Calculations on HfSi2O6 in C2 with SCAN yield a computed lowest direct band-gap energy E<sub>dir</sub> of 5.988 eV.